First-principles data

| crystal | space group | method | remark | result |
|---|---|---|---|---|
| tin dioxide (110)/tetragonal barium titanate (110) interface, lattice match 2 | - | r2SCAN+rVV10 | - | work of separation 1.59 J m⁻²; smallest cross-interface atomic separation 2.02 angstrom; interfacial dipole energy 1.47 eV |
| lithium chloride (100)/hexagonal boron nitride (0001) interface | - | r2SCAN+rVV10 | - | work of separation 0.262 J m⁻²; smallest cross-interface atomic separation 3.43 angstrom; interfacial dipole energy 0.0893 eV |
| WSeS on WS2 | - | r2SCAN+rVV10 with HSE06 band edges | - | conduction-band edge of the top layer above that of the bottom layer -0.193 eV |
| RbHoS2(10-14)/tetragonal barium titanate (210) interface | - | r2SCAN+rVV10 | - | work of separation 1.45 J m⁻²; smallest cross-interface atomic separation 2.25 angstrom; interfacial dipole energy -0.252 eV |
| monolayer α-In2Se3 (octahedral indium down)/niobium disulfide | - | r2SCAN+rVV10 with HSE06 band edges | this method failed a lab check: a barrier's change between two contacts, against spectra | φ_Bn 0.742 eV; φ_Bp 0.796 eV |
| TiW | Cmmm | r2SCAN meta-GGA | - | work of adhesion at the interface with Cu(001) calculated with the r2SCAN functional 3.20 J m⁻²; adhesion-to-cohesion ratio for contact with copper (001) at the r²SCAN level 0.917 |
| junction between β-(Al0.125Ga0.875)2O3 and β-Ga2O3 grown on β-AlGaO3(−201) | - | a dielectric-dependent hybrid + SOC | this method failed a lab check: barrier for holes | valence-band edge of the first layer above that of the second layer -0.0377 eV |
| Fm-3m MgO(100) on P63/mmc Li3As(10-11) | - | r2SCAN+rVV10 | - | work of separation 0.876 J m⁻²; smallest cross-interface atomic separation 1.90 angstrom; interfacial dipole energy -0.111 eV |